First-principles data

| Crystal | Space group | Case | Functional | Remark | Defect formation enthalpy with the Fermi energy at midgap [eV] | Stable charge state q at midgap E$_F$ [e] |
|---|---|---|---|---|---|---|
| silicon carbodiimide nitride | Aea2 | Au incorporated on the Si sublattice, with the pure elements as reservoirs | rev-vdW-DF2 with HSE06 band edges | not converged with the cell's size; not checked against measurements | 7.60 | -2 |
| ordered GeSe$_{0.75}$S$_{0.25}$ | P$\bar{1}$ | Au incorporated on the Ge sublattice, an ordered alloy, on the 2i site with 1 S + 2 Se neighbours at a mean 2.53 Å, with the pure elements as reservoirs | r2SCAN+rVV10 with HSE06 band edges | not checked against measurements | 0.79 | -1 |